formula  symmetry  case  functional  result
Zr<sub>3</sub>Au<sub>2</sub>In intermetallic  P4/mmm  [001] axis strained by +2%, remaining dimensions unchanged  GGA-PBEsol  D(E) averaged from about 0.2 eV below to about 0.2 eV above E<sub>F</sub> 0.874 states/eV per atom; uniaxial normal stress (compression negative) 3.492 GPa
Mn6O  P-31m  -  r²SCAN  D(E) averaged from about 0.2 eV below to about 0.2 eV above E<sub>F</sub> 1.023 states/eV per atom
NiAg<sub>5</sub>In<sub>4</sub> intermetallic  C2/m  +1.2% (001) biaxial strain  r2SCAN+SOC  D(E) averaged from about 0.2 eV below to about 0.2 eV above E<sub>F</sub> 0.420 states/eV per atom
CoPd<sub>2</sub> intermetallic  I4/mmm  -  WC  D(E) averaged from about 0.2 eV below to about 0.2 eV above E<sub>F</sub> 0.996 states/eV per atom; avg. Fermi velocity v<sub>F</sub> 3.690 10⁵ m/s; spin polarisation near the Fermi level -67.33 %; highest spin moment of any atom 2.062 μ_B
MnAl6Ge2  P-62m  on the lattice of MnAl6Si2  OFR2  D(E) averaged from about 0.2 eV below to about 0.2 eV above E<sub>F</sub> 0.302 states/eV per atom
PdPtAuZn intermetallic  I4/mmm  -  AM05  D(E) averaged from about 0.2 eV below to about 0.2 eV above E<sub>F</sub> 0.367 states/eV per atom
Ni<sub>2</sub>Cu<sub>2</sub>InBi intermetallic  P-6m2  -  rSCAN  D(E) averaged from about 0.2 eV below to about 0.2 eV above E<sub>F</sub> 0.282 states/eV per atom
Ag<sub>3</sub>Cd intermetallic  Pm-3m  -  HSE  D(E) averaged from about 0.2 eV below to about 0.2 eV above E<sub>F</sub> 0.222 states/eV per atom; avg. Fermi velocity v<sub>F</sub> 16.17 10⁵ m/s